Sn2GeSe3 [P3m1], (11-20) surface, 8.2 Å film | WC | conduction band minimum below the vacuum level: 3.9 eV
MnFeAs [F$\bar{4}$3m, no. 216], Zn$_{\mathrm{Mn}}$ center, on 1 of 8 sublattice sites | r2SCAN+rVV10 (remark: doubtful: the run may have ended in a false, metastable or unconverged electronic or spin state) | density of states N(E) averaged over approximately E$_{F}$ ± 0.4 eV: 0.605 states/eV per atom | electron spin polarization in an energy window around E$_{F}$: -4.24 % | net spin magnetisation per cell: 39.09 μB | largest single-site spin moment (m$_{max}$): 3.622 μB
Fr$_{2}$NbBr$_{6}$ [Fm$\bar{3}$m, no. 225] | r²SCAN | density of states N(E) averaged over approximately E$_{F}$ ± 0.2 eV: 1.314 states/eV per atom
HfMoSn$_{2}$Se$_{8}$, Bi$_{\mathrm{Sn}}$ center in a sheet, on 1 of 6 sublattice sites | r²SCAN (remark: doubtful: a reported test of magnetic order or of stability may not show what is said of it) | energy of substitution: 0.0 eV
SnGe$_{11}$Si$_{4}$ [P1, no. 1], neutral V$_{\mathrm{Ge}}$ center (site 11 of 11), 32-atom supercell | HSE | density of states N(E) averaged over approximately E$_{F}$ ± 0.4 eV: 0.153 states/eV per atom
WMn$_{4}$Al [F$\bar{4}$3m, no. 216] | LDA | density of states N(E) averaged over approximately E$_{F}$ ± 0.4 eV: 1.296 states/eV per atom | largest single-site spin moment (m$_{max}$): 0.000 μB
Mn$_{6}$Sn$_{2}$CN [C2/m, no. 12] | SevenNet-l3i5 (machine-learned potential) | V/N: 12 Å³ per atom
Y$_{2}$Mo$_{2}$O$_{7}$ [I4$_{1}$/amd, no. 141], C$_{\mathrm{O}}$ center (next to 4 Y), on 1 of 28 sublattice sites | HISS | net spin magnetisation per cell: 14 μB | largest single-site spin moment (m$_{max}$): 1.266 μB
TeBr4 [P-1], neutral Te vacancy, 30-atom cell, Br-rich | LDA (remark: doubtful: it includes the strain energy of another functional's geometry) | E$_{f}$: -1.2 eV
Ti4In3, (0001) film, about 12 Å thick ({0001} on the underlying hexagonal axes), with Zn for the outermost In | r²SCAN | work function: 4.1 eV
V$_{6}$Mo [R$\bar{3}$, no. 148], (11$\bar{2}$0)-oriented surface, film thickness 11.1 Å | MACE-MPA-0 (machine-learned potential) | E$_{surf}$: 2.9 J/m2
HfTi$_{5}$N$_{4}$O$_{6}$ [Cm, no. 8], Ge$_{\mathrm{Ti}}$ center (site 2 of 5), on 1 of 15 sublattice sites | r²SCAN | calculated width of the largest electronic gap close to E$_{F}$: 2.075 eV | calculated gap between the highest occupied and lowest unoccupied levels: 2.075 eV
MgSc2Au4In, (11-20) film, about 12 Å thick ({110} on the underlying cubic axes), with Ga for the outermost In | GGA-PBEsol | mean nearest-neighbor separation: 2.784 Å | out-of-plane distance between the outermost atoms: 9.508 Å | nearest-neighbour distance from a substitution site to the rest of the slab: 2.787 Å
SnSi$_{4}$ [Imm2, no. 44] | r²SCAN | lattice parameter along the a axis: 3.992 Å | unit-cell edge length b: 19.97 Å | unit-cell parameter c: 5.679 Å | mass density: 3.390 g/cm^3 | mean nearest-neighbor separation: 2.402 Å | mean nearest-neighbour (NN) distance of tin for a coordination number of 4: 2.570 Å
BaPdInGa [R3m], (11-20) surface, 8.9 Å film | r²SCAN | calculated energy band gap: 0.0 eV
Na$_{2}$MgSnSe$_{4}$ [I$\bar{4}$, no. 82], (100)-oriented surface, film thickness 10.3 Å | GGA-PBEsol | ionization potential (IP): 5.8 eV
SrSiAs2 [I-42d], (110) surface, 5.0 Å film | HSE | E$_{surf}$: 0.5 J/m2
GaAl$_{3}$Sb$_{4}$ [Pm, no. 6], In$_{\mathrm{Ga}}$ center, on 1 of 4 sublattice sites | r²SCAN | energy of substitution: 0.0 eV
Hf$_{4}$PtPd [P4/mmm, no. 123], Zn$_{\mathrm{Pt}}$ center, on 1 of 4 sublattice sites | HSE (remark: doubtful: it includes the strain energy of another functional's geometry) | energy of substitution: 2.0 eV
Ni$_{8}$Pd$_{2}$Al$_{5}$Ga [I4/mmm, no. 139] | r²SCAN | V/N: 12 Å³ per atom
SrAl$_{2}$Ge$_{2}$O$_{8}$ [P$\bar{3}$, no. 147], Ga$_{\mathrm{Ge}}$ center, 25% Ga doping | r²SCAN | lattice parameter along the a axis: 5.334 Å | unit-cell parameter c: 7.774 Å | ⟨d⟩ from the doped site to its 4 NNs: 1.824 Å | volume change per atom: 0.850 %
Ta$_{2}$NbIn$_{2}$Se$_{6}$ [C2, no. 5], Hf$_{\mathrm{Ta}}$ center, on 1 of 6 sublattice sites | r²SCAN | lattice parameter along the a axis: 10.54 Å | unit-cell edge length b: 6.087 Å | ⟨d⟩ from the doped site to its 6 NNs: 2.660 Å
w-BN, Cu substituting for B, 1 in 24 | r²SCAN | net spin magnetisation per cell: 2 μB | largest single-site spin moment (m$_{max}$): 0.701 μB
Ni$_{2}$Cu [I4$_{1}$/amd, no. 141], (001)-oriented surface, film thickness 10.5 Å | HISS (remark: doubtful) | electron spin polarization in an energy window around E$_{F}$: 43.85 %
NbCu$_{2}$ [P6$_{3}$/mmc, no. 194], (10$\bar{1}$0)-oriented surface, film thickness 8.4 Å | HSE | density of states N(E) averaged over approximately E$_{F}$ ± 0.2 eV: 0.667 states/eV per atom
Mg$_{4}$Cu$_{5}$Zn [P4/mmm, no. 123], neutral V$_{\mathrm{Mg}}$ center (8-fold site), 40-atom supercell, referenced to the pure elements | r2SCAN+D3(BJ)-ATM | E$_{f}$: 1.8 eV
Pt$_{2}$S$_{2}$SeTe [P2/m, no. 10], neutral S$_{\mathrm{Se}}$ center, 24-atom supercell, referenced to the pure elements | PET-OMat-S (machine-learned potential) (remark: doubtful: it includes the strain energy of another functional's geometry) | E$_{f}$: 0.0 eV
MgZn$_{3}$STe$_{3}$ [Amm2, no. 38] | r²SCAN | shear modulus (VRH average): 21.56 GPa | Young's modulus E in the Hill approximation: 56.43 GPa | VRH Poisson's ratio: 0.309 | v$_{L}$ (polycrystal): 4.013 km/s | isotropic aggregate V$_{S}$: 2.111 km/s | Debye temperature from elastic constants: 233.5 K
Mn3Si [R-3m] | vdW-DF-C09 | magnetization M: 1.3 μB/atom
TiNiAl5 [R3m], Zr substituting for Ti, 1 in 4 | r2SCAN+SOC | density of states N(E) averaged over approximately E$_{F}$ ± 0.4 eV: 0.485 states/eV per atom
CrB-type YSi [Cmcm], Pt substituting for Y, 25% Pt | WC | density of states N(E) averaged over approximately E$_{F}$ ± 0.4 eV: 0.559 states/eV per atom
BaPd$_{4}$B [Pnma, no. 62] | SevenNet-0 (machine-learned potential) | heat of formation: -0.5 eV atom⁻¹